Computed values

LDA run on TiSiGe [Fdd2, #43], +1% uniaxial strain along [100] (remark: doubtful) finished: energy relative to the unstrained cell = 0.955 meV/atom
MEAM (force field) run on Pt2Al [Pmma, #51], -1.5% biaxial strain in the (001) plane finished: energy relative to the unstrained cell = 7.005 meV/atom, mean in-plane stress, positive in tension = -5.117 GPa
MACE-MPA-0 (machine-learned potential) run on SrAg2GeS2Se2 [P1, #1], -2% biaxial strain in the (010) plane finished: energy relative to the unstrained cell = 3.289 meV/atom, mean in-plane stress, positive in tension = -1.056 GPa
MACE-MPA-0 (machine-learned potential) run on Cr4Al3 [I4/mmm, #139], -1.6% biaxial strain in the (001) plane finished: energy relative to the unstrained cell = 5.823 meV/atom, mean in-plane stress, positive in tension = -4.563 GPa
EAM (force field) run on Ti2W5 [C2/m], -0.8% uniaxial strain along [010] finished: energy relative to the unstrained cell = 0.940 meV/atom, uniaxial stress, positive in tension = -2.313 GPa
PET-OMat-S (machine-learned potential) run on HfPd [P4/nmm], +3% biaxial strain in the (110) plane finished: energy relative to the unstrained cell = 22.47 meV/atom, mean in-plane stress, positive in tension = 6.141 GPa
PET-MAD-S 1.6 (machine-learned potential) run on Ti3Ta2NbGe4 [Amm2, #38], +1% biaxial strain in the (001) plane finished: energy relative to the unstrained cell = 2.646 meV/atom, mean in-plane stress, positive in tension = 2.604 GPa
rVV10 run on Sb2AsS2 [C2/m, #12], +2.25% biaxial strain in the (001) plane finished: energy relative to the unstrained cell = 5.067 meV/atom, mean in-plane stress, positive in tension = 1.346 GPa, density of states within about 0.2 eV of the Fermi level = 0.017 states/eV per atom
PET-OMat-S (machine-learned potential) run on Ta3Co5 [Cmmm, #65], -3.6% uniaxial strain along [010] finished: energy relative to the unstrained cell = 10.66 meV/atom, uniaxial stress, positive in tension = -7.039 GPa
SevenNet-l3i5+D3(BJ) (machine-learned potential) run on Zn2In2S5 [R3m], -2.25% biaxial strain in the (11-20) plane, other dimensions held finished: energy relative to the unstrained cell = 9.666 meV/atom, mean in-plane stress, positive in tension = -3.348 GPa
PET-OMAD-S (machine-learned potential) run on CrB-type NbB, -2% uniaxial strain along [100] finished: energy relative to the unstrained cell = 4.873 meV/atom, uniaxial stress, positive in tension = -7.026 GPa
SevenNet-l3i5 (machine-learned potential) run on In3GaAl2As6 [Cm], -1.2% biaxial strain in the (001) plane finished: energy relative to the unstrained cell = 2.165 meV/atom, mean in-plane stress, positive in tension = -1.092 GPa
MACE-MPA-0 (machine-learned potential) run on Al4Zr2C5 [R-3m, #166], -1.5% biaxial strain in the (10-10) plane finished: energy relative to the unstrained cell = 6.284 meV/atom, mean in-plane stress, positive in tension = -5.582 GPa
r2SCAN+D3(BJ) run on Ga4Al4Te3SeS4 [P3m1], -4.5% uniaxial strain along [11-20], other dimensions held finished: energy relative to the unstrained cell = 18.23 meV/atom, uniaxial stress, positive in tension = -5.286 GPa
PET-OMAD-S (machine-learned potential) run on Sn5SSe3Te [I4mm, #107], -1% uniaxial strain along [001] finished: energy relative to the unstrained cell = 0.747 meV/atom, uniaxial stress, positive in tension = -0.868 GPa
r2SCAN run on Th4N2Bi2SO [C222], +1.5% biaxial strain in the (100) plane, other dimensions held finished: energy relative to the unstrained cell = 5.805 meV/atom, mean in-plane stress, positive in tension = 2.735 GPa
SevenNet-l3i5 (machine-learned potential) run on Au6In5 [C2/m, #12], -4.5% uniaxial strain along [100] finished: energy relative to the unstrained cell = 2.280 meV/atom, uniaxial stress, positive in tension = -0.633 GPa
MACE-MPA-0+D3(BJ) (machine-learned potential) run on Pb3O4 [Pbam, #55], -1% biaxial strain in the (001) plane finished: energy relative to the unstrained cell = 0.965 meV/atom, mean in-plane stress, positive in tension = -0.927 GPa
PET-OMat-S (machine-learned potential) run on Ir3Fe3Cu2 [Cmmm, #65], -2.4% biaxial strain in the (001) plane finished: energy relative to the unstrained cell = 14.09 meV/atom, mean in-plane stress, positive in tension = -7.388 GPa
r2SCAN run on In3GaPAs3 [P3m1, #156], +1.5% biaxial strain in the (0001) plane finished: energy relative to the unstrained cell = 4.802 meV/atom, mean in-plane stress, positive in tension = 1.930 GPa
PET-MAD-S 1.6+D3(BJ) (machine-learned potential) run on HfGeN2O [Cc], -1.5% biaxial strain in the (001) plane finished: energy relative to the unstrained cell = 3.286 meV/atom, mean in-plane stress, positive in tension = -1.920 GPa
LDA run on FeRh4AuGa2 [P4/mmm, #123], -1.5% biaxial strain in the (001) plane finished: energy relative to the unstrained cell = 2.839 meV/atom, mean in-plane stress, positive in tension = -2.402 GPa
PET-OMat-S (machine-learned potential) run on V3Mo2 [R-3m, #166], -1.5% uniaxial strain along [11-20] finished: energy relative to the unstrained cell = 1.003 meV/atom, uniaxial stress, positive in tension = -1.601 GPa
PBEsol run on Hg3Be2S5 [R3m, #160], -2% uniaxial strain along [0001] finished: energy relative to the unstrained cell = 2.958 meV/atom, uniaxial stress, positive in tension = -2.231 GPa